| formula | symmetry | system | theory | remark | result | observed |
|---|---|---|---|---|---|---|
| Na2OsVO6 | No. 12 | (11-1) surface plane | DFT-r2SCAN | - | γ_surf 1.00 J m-2 | - |
| Ni3IrO5 | No. 6 | - | r2SCAN+U | - | largest local moment 1.65 μB; saturation magnetization 0.02 T; abs(P(E_F)) 11 %; FM stabilisation energy against the most favourable competing order -99 meV per magnetic atom | - |
| Fe4VSe5 | No. 20 | - | r2SCAN+rVV10 | - | formation energy from the elements -0.42 eV per atom | - |
| Ni2GaAs | No. 31 | - | a search for other structures (r2SCAN, from learned potentials' guesses) | - | energy of the lowest-lying other polymorph found by crystal structure prediction with respect to the given structure 1 meV per atom | - |
| V7Tc7Ni3Al4B14 | No. 38 | (115) surface plane, without spin polarization | DFT-r2SCAN | - | γ_surf 2.43 J m-2 | - |
| Nd2MgTiO6 | P21/c | - | DFT-r2SCAN | - | calculated density 6.36 g/cm3; formation energy ΔE_cp relative to the most competing phases -26 meV per atom | - |
| SnSi3 | No. 1 | - | DFT-r2SCAN | - | formation energy from the elements 0.05 eV per atom | - |
| Zr2WN4 | No. 194 | - | DFT-r2SCAN | - | formation energy from the elements -1.27 eV per atom | - |
| CoHfO3 | No. 62 | - | r2SCAN+U | - | formation energy from the elements -2.81 eV per atom | - |
| KFeBr3 | No. 62 | - | r2SCAN+U+rVV10 | - | largest local moment 3.61 μB; saturation magnetization 0.00 T; FM stabilisation energy against the most favourable competing order -1 meV per magnetic atom | ordered moment 3.7 μB (for Fe, neutron diffraction) |
| Y2Cu3As4 | No. 99 | - | r2SCAN+rVV10 | - | magnetization M 0.00 μ_B/atom | - |
| Al23Sn12BAs23N | No. 143 | without spin polarization | r2SCAN+rVV10 | - | volume per atom 24.5 A^3/atom | - |
| Fe4Ir | I4/m | (501) surface | DFT-r2SCAN | - | work function Φ 4.23 eV | - |
| YVCo3 | Pmmn | - | DFT-r2SCAN | - | largest local moment 1.78 μB; saturation magnetization 0.00 T; abs(P(E_F)) 0.00 %; FM stabilisation energy against the most favourable competing order -5 meV per magnetic atom | - |
| TiNb5C4 | No. 12 | - | DFT-r2SCAN | - | volume per atom 12.9 A^3/atom | - |
| iron orthovanadate (FeVO4) | No. 4 | - | r2SCAN+U | - | theoretical band gap 1.55 eV | FeVO4 (phase I, P-1): band gap 2.1 eV |
| UReO6 | No. 147 | - | DFT-r2SCAN | - | calculated density 7.51 g/cm3; formation energy ΔE_cp relative to the most competing phases 33 meV per atom; atomization energy per atom 6.23 eV per atom; density of states at the Fermi energy 0.12 per eV per atom | - |
| TiMnGe | No. 189 | - | DFT-PBEsol | - | volume per atom 13.3 A^3/atom | - |
| La2NiGa3 | P6/mmm | - | DFT-r2SCAN | - | calculated density 6.61 g/cm3; formation energy ΔE_cp relative to the most competing phases 72 meV per atom; atomization energy per atom 4.15 eV per atom; density of states at the Fermi energy 0.90 per eV per atom | - |
| Ru2WO6 | No. 14 | - | DFT-r2SCAN | - | volume per atom 10.8 A^3/atom | - |
| Sc2WN4 | P21/m | - | DFT-r2SCAN | - | theoretical band gap 1.85 eV | - |
| SrLa2CoO6 | No. 33 | - | r2SCAN+U | the magnetic order is undecided | largest local moment 2.99 μB; saturation magnetization 0.36 T; FM stabilisation energy against the most favourable competing order 0.0 meV per magnetic atom | - |
| CaIrO3F | Pc | - | DFT-r2SCAN | - | magnetization M 0.00 μ_B/atom | - |
| cadmium selenate (CdSeO4) | No. 63 | - | r2SCAN+rVV10 | - | B_0 55 GPa | - |